Calculated properties

Crystal  Space group  System  Method  Remark  Result
diamond cubic Si  Fd-3m  Ge on Si's site next to interstitial N, net spin 1 μB at charge 0 and 0 μB at charge -1, in a metastable form at charge -1  HISS  such barriers missed their lab check, and real ones can be far lower  classical barrier for electron capture at charge state 0 (configuration-coordinate diagram) 0.03 eV; Marcus electron-capture barrier, q = 0 0.03 eV; Marcus hole-capture barrier, q = -1 1.33 eV
indium gallium zinc oxide  P2/m  Zn-vacancy pair (Zn_Ga–V_Ga), with its cations ordered, net spin 2 μB at charge 0 and 1 μB at charge -1  DD-r²SCAN  the carrier changes its orbital on the way; one vibration describes it poorly; such barriers missed their lab check, and real ones can be far lower  classical barrier for electron capture at charge state 0 (configuration-coordinate diagram) 0.00 eV; Marcus electron-capture barrier, q = 0 0.01 eV; Marcus hole-capture barrier, q = -1 0.03 eV
wurtzite GaN  P63mc  Li on Ga's site next to O on N's site, net spin 2 μB at charge +1 and 1 μB at charge 0  r2SCAN  the carrier changes its orbital on the way; one charge would lose its carrier to a band; such barriers missed their lab check, and real ones can be far lower  Eb,p (classical, CC diagram, q = 0 before capture) 0.12 eV
β-gallium sesquioxide  -  H-O pair (H_i–O_i), net spin 1 μB at charge 0 and 0 μB at charge -1, in a metastable form at charge 0  HISS  one charge is never the lowest (negative U); such barriers missed their lab check, and real ones can be far lower  classical barrier for electron capture at charge state 0 (configuration-coordinate diagram) 0.04 eV; Marcus electron-capture barrier, q = 0 0.10 eV
monoclinic HfO2  P21/c  La on Hf's site next to interstitial Cu, net spin 0 μB at charge +2 and 1 μB at charge +1, in a metastable form at charge +1  HISS  the host also self-traps holes; such barriers missed their lab check, and real ones can be far lower  Eb,p (classical, CC diagram, q = +1 before capture) 0.00 eV; Marcus hole-capture barrier, q = +1 0.00 eV
anatase titanium(IV) oxide  I41/amd  substitutional Cr on the Ti site, net spin 2 μB at charge +2 and 1 μB at charge +1  HISS  the same atoms are lower as another defect; the spin is unsure; the host also self-traps holes; such barriers missed their lab check, and real ones can be far lower  Eb,p (classical, CC diagram, q = +1 before capture) 0.01 eV; Marcus hole-capture barrier, q = +1 0.01 eV
bixbyite diindium trioxide  -  C-H pair (C_O–H_i), net spin 0 μB at charge +3 and 1 μB at charge +2, in a metastable form at charge +3  HSE06  it has rearranged away from the named sites; one charge is never the lowest (negative U); from an extrapolated curve; such barriers missed their lab check, and real ones can be far lower  classical barrier for electron capture at charge state +3 (configuration-coordinate diagram) 0.00 eV; Marcus electron-capture barrier, q = +3 0.00 eV
HfZrO4  Pc  Cr on Hf's site, net spin 3 μB at charge -1 and 4 μB at charge -2  DD-r²SCAN  from an extrapolated curve; such barriers missed their lab check, and real ones can be far lower  classical barrier for electron capture at charge state -1 (configuration-coordinate diagram) 0.01 eV
antiferrodistortive strontium titanium trioxide  -  Ti vacancy, net spin 0 μB at charge -2 and 1 μB at charge -3, in a metastable form at charge -2  HSE06  one charge is never the lowest (negative U); one vibration describes it poorly; depends on the cell's size; may include a distortion of the host itself; such barriers missed their lab check, and real ones can be far lower  Eb,p (classical, CC diagram, q = -3 before capture) 0.35 eV
α-aluminum(III) oxide  -  substitutional Hg on the Al site, net spin 1 μB at charge 0 and 0 μB at charge -1  HISS  from an extrapolated curve; such barriers missed their lab check, and real ones can be far lower  Eb,p (classical, CC diagram, q = -1 before capture) 0.23 eV
4H-carborundum  P63mc  Be-Cl pair (Be_Si–Cl_C), on the hexagonal site of C and the quasi-cubic site of Si, net spin 0 μB at charge +1 and 1 μB at charge 0, in a metastable form at charge +1  HSE06  depends on the cell's size; from an extrapolated curve; such barriers missed their lab check, and real ones can be far lower  classical barrier for electron capture at charge state +1 (configuration-coordinate diagram) 0.03 eV; Eb,p (classical, CC diagram, q = 0 before capture) 1.82 eV
rutile GeO2  P42/mnm  Cr on Ge's site, net spin 1 μB at charge +1 and 2 μB at charge 0  r2SCAN  one charge would lose its carrier to a band; such barriers missed their lab check, and real ones can be far lower  classical barrier for electron capture at charge state +1 (configuration-coordinate diagram) 1.10 eV
zinc-blende gallium monophosphide  F-43m  substitutional Sn on the P site, net spin 1 μB at charge 0 and 0 μB at charge -1  r2SCAN  from an extrapolated curve; such barriers missed their lab check, and real ones can be far lower  Eb,p (classical, CC diagram, q = -1 before capture) 0.15 eV
zinc-blende gallium monoarsenide  F-43m  O-vacancy pair (O_As–V_As), net spin 0 μB at charge 0 and 1 μB at charge -1  HSE06  one charge is never the lowest (negative U); the same atoms are lower as another defect; from an extrapolated curve; such barriers missed their lab check, and real ones can be far lower  Eb,p (classical, CC diagram, q = -1 before capture) 0.60 eV
zincite (zinc monoxide)  -  substitutional Ir on the Zn site, net spin 0 μB at charge +3 and 1 μB at charge +2  r2SCAN  one charge would lose its carrier to a band; from an extrapolated curve; such barriers missed their lab check, and real ones can be far lower  classical barrier for electron capture at charge state +3 (configuration-coordinate diagram) 0.05 eV
bixbyite yttrium sesquioxide  -  substitutional Sn on the Y site, on the Y site with 6 O neighbours at a mean 2.28 Å, net spin 0 μB at charge +1 and 1 μB at charge 0  HISS  one charge is never the lowest (negative U); from an extrapolated curve; such barriers missed their lab check, and real ones can be far lower  classical barrier for electron capture at charge state +1 (configuration-coordinate diagram) 0.00 eV; Marcus electron-capture barrier, q = +1 0.02 eV